* diamond-cubic Ge (space group Fd-3m), C on Ge's site next to interstitial O, at the measured lattice, charge 0, Cs symmetry, atom: the defect's C, with 4 Ge as neighbours: r²SCAN largest wavenumber from the one-atom partial Hessian (rest of the lattice frozen) 597 cm^-1, second-highest vibrational wavenumber from the single-atom partial Hessian (all other atoms frozen) 517 cm^-1, Einstein-oscillator wavenumber ν̃_E for one atom vibrating along its axis of smallest force constant in an otherwise rigid lattice 474 cm^-1
* rutile GeO2, Si_Ge-V_Ge complex, charge -2, C1 symmetry, atom: the defect's Si, with 6 O as neighbours: r²SCAN largest wavenumber from the one-atom partial Hessian (rest of the lattice frozen) 544 cm^-1, second-highest vibrational wavenumber from the single-atom partial Hessian (all other atoms frozen) 471 cm^-1, Einstein-oscillator wavenumber ν̃_E for one atom vibrating along its axis of smallest force constant in an otherwise rigid lattice 455 cm^-1
* A-type La2O3, Ge_La-H_i complex, charge +2, C1 symmetry, atom: the defect's H, with 1 O and 3 La as neighbours: r²SCAN largest wavenumber from the one-atom partial Hessian (rest of the lattice frozen) 3442 cm^-1, second-highest vibrational wavenumber from the single-atom partial Hessian (all other atoms frozen) 827 cm^-1, Einstein-oscillator wavenumber ν̃_E for one atom vibrating along its axis of smallest force constant in an otherwise rigid lattice 706 cm^-1
* 3C-SiC, B_C-O_C complex, 3C polytype, charge +1, Cs symmetry, atom: the defect's O, with 4 Si as neighbours: r²SCAN largest wavenumber from the one-atom partial Hessian (rest of the lattice frozen) 438 cm^-1, second-highest vibrational wavenumber from the single-atom partial Hessian (all other atoms frozen) 411 cm^-1, Einstein-oscillator wavenumber ν̃_E for one atom vibrating along its axis of smallest force constant in an otherwise rigid lattice 360 cm^-1
* monoclinic ZrO2 (space group P21/c, No. 14), N_O-N_O complex, charge +1, at a 3-fold site of O, C1 symmetry, atom: one of the defect's two N, with 1 N, 3 Zr and 3 O as neighbours: r²SCAN largest wavenumber from the one-atom partial Hessian (rest of the lattice frozen) 844 cm^-1, second-highest vibrational wavenumber from the single-atom partial Hessian (all other atoms frozen) 536 cm^-1, Einstein-oscillator wavenumber ν̃_E for one atom vibrating along its axis of smallest force constant in an otherwise rigid lattice 444 cm^-1
* HfO2 (space group Pca21), C on O's site, charge +2, at a 4-fold site of O, C1 symmetry, atom: the defect's C, with 2 O and 3 Hf as neighbours: r²SCAN largest wavenumber from the one-atom partial Hessian (rest of the lattice frozen) 776 cm^-1, second-highest vibrational wavenumber from the single-atom partial Hessian (all other atoms frozen) 707 cm^-1, Einstein-oscillator wavenumber ν̃_E for one atom vibrating along its axis of smallest force constant in an otherwise rigid lattice 490 cm^-1
* ZB GaAs, Ga_As-S_As complex, charge +1, Cs symmetry, atom: the defect's S, with 4 Ga as neighbours: RPBE at r2SCAN's lattice (remark: the ground state's spin is unsure) Einstein frequency along the stiffest axis (all other atoms fixed, 64-site supercell, single k-point) 255 cm^-1
* wurtzite AlN (space group P63mc, No. 186), Be_Al-V_N complex, charge 0, Cs symmetry, atom: the defect's Be, with 3 N as neighbours: PBEsol at r2SCAN's lattice largest wavenumber from the one-atom partial Hessian (rest of the lattice frozen) 672 cm^-1